Computed values

PET-OMat-S (machine-learned potential) run on Ge₃Si (space group P4̄m2, #115), neutral Ge-site vacancy (next to 2 Ge and 2 Si), 32-atom cell, Ge-rich growth conditions finished: ΔEf = 2.9 eV
DFT (r2SCAN) run on fcc Au(111), 7.2 Å slab finished: vacuum work function = 5.2 eV; vs observed: work function 5.26 eV (fcc, single crystal, (111) face)